With r2SCAN meta-GGA, we obtain for a sheet of americium oxybromide (AmOBr) (+0.75% equibiaxial in-plane strain) a largest atomic spin magnetic moment of 5.430 μ_B, a strain-induced change in total energy of 1.070 meV per atom and an average in-plane stress σ2D (+ tensile, − compressive) of 0.905 N/m.
Calculations on triclinic Co2Mn2Nb2O9 (#1) with r2SCAN meta-GGA yield a largest atomic spin magnetic moment of 4.450 μ_B.
Calculations on monoclinic manganese(II) oxide (MnO) (#8) with PBEsol+SOC yield a largest atomic spin magnetic moment of 4.137 μ_B and a max. abs. orbital moment on a single atom of 0.001 μ_B. Experimentally, MnO (Fm-3m) has an ordered moment of 4.79 μB (for Mn).
Calculations on rhombohedral Mn2MoN (#160) ((11-20)-plane biaxial strain: +2%, cell clamped out of plane) with HISS (remark: doubtful: the cells may be in different spin or electronic states, so their differences needn't come from the stated change) yield a largest atomic spin magnetic moment of 3.605 μ_B.